- Er₃Si₅/Si(110) contact, with O segregation: DFT (r2SCAN) interface energy -1.01 J/m²
- Fm-3m Cu(100) on Ia-3 Y2O3(110): r2SCAN+rVV10 (remark: this method failed a lab check: work of separation) work of separation 1.21 J/m²
- trigonal Ge₂Sb₂Te₅(0001)/monoclinic ZrS₃(001) heterostructure: r2SCAN+rVV10 with HSE06 band edges valence offset (film less substrate) 1.74 eV, conduction offset (film less substrate) 0.11 eV
- ML SnS₂ supported on Co(101̄0): r2SCAN+rVV10 (remark: the sheet didn't stay whole) unrelaxed work of separation 5.551 J/m², spacing 1.368 Å, work function of the contact 4.802 eV, change of vacuum level on adding the sheet 1.079 eV